First-principles data

antimonselite (antimony triselenide), Cu_Sb, on the 4c site with 5 Se neighbours at a mean 2.84 Å by DD-RSH-CAM (remark: this charge state isn't settled) -> shortest Cu–Se bond length, q = +3 2.54 Å, Δr(Cu) from the lattice site, q = +3 1.76 Å, shortest Cu–Se bond length, q = +2 2.48 Å, Δr(Cu) from the lattice site, q = +2 1.76 Å, shortest Cu–Se bond length, q = -1 2.49 Å, Δr(Cu) from the lattice site, q = -1 0.49 Å